DFT results

formula & symmetry & case & functional & surface energy γ [J m⁻²] \\
\hline
Ta3Ru4Cu & Im-3m & (211) surface & r2SCAN & 2.85 \\
(110) AlAcO$_{3}$ surface & Pm$\bar{3}$m & - & r2SCAN & 1.67 \\
(001) Ag$_{4}$TeSe$_{5}$ surface & I4/m & - & r2SCAN & 0.33 \\
Cs12Hg11GeSb12Se36 & Cm & (11-1) surface & r2SCAN & 0.14 \\
(311) IrHf$_{2}$ surface & Fd$\bar{3}$m & - & r2SCAN & 2.15 \\
(0001) Al$_{7}$Zn$_{5}$ surface & P$\bar{3}$m1 & - & r2SCAN & 0.74 \\
Ba & Im-3m & (211) surface & r2SCAN+rVV10 & 0.47 \\
CaBe8Cd7Ge16P32 & I-4 & (110) surface & r2SCAN & 0.79 \\
Sr3SbBO3 & P63/mmc & (11-24) surface & r2SCAN & 0.87 \\
HfSe2Br2 & C2/m & (11-2) surface & r2SCAN+rVV10 & 0.22 \\
(10$\bar{1}$) HfAgRbTe$_{3}$ surface & P2$_{1}$/m & - & r2SCAN+rVV10 & 0.34 \\
(20$\bar{2}$1) Zr$_{3}$HfN$_{2}$ surface & P$\bar{3}$m1 & - & r2SCAN & 1.62 \\
(201) CuY$_{4}$Te$_{3}$ surface & Cmmm & - & r2SCAN & 0.53 \\
Sc(TeO3)F & #11 & (110) facet & r2SCAN & 0.60 \\
(221) PtMg$_{6}$ surface & Cmcm & - & r2SCAN & 0.91 \\
(22$\bar{4}$3) Sn$_{2}$Zr surface & P6$_{2}$22 & - & r2SCAN & 1.19 \\
(11$\bar{1}$) InCd$_{2}$AgS$_{4}$ surface & Cm & - & r2SCAN+rVV10 & 0.51 \\
(100) ZrBaO$_{3}$ surface & I4/mcm & - & r2SCAN & 1.32 \\
(112) Pd$_{4}$La$_{3}$Ge$_{4}$ surface & Immm & - & r2SCAN & 1.13 \\
Ni2HfSb & P63/mmc & (10-10) surface, no spin & r2SCAN & 1.75 \\
(131) Mn$_{5}$Ge surface & Cmmm & - & r2SCAN & 1.38 \\
(023) Y$_{2}$LaTe$_{4}$ surface & Cmcm & - & r2SCAN+rVV10 & 0.59 \\
RhGe15Te8Se8 & P1 & (01-1) surface & r2SCAN & 0.30 \\
(201) Sn$_{2}$Zn$_{2}$Eu surface & P4/nmm & - & r2SCAN+rVV10 & 0.84 \\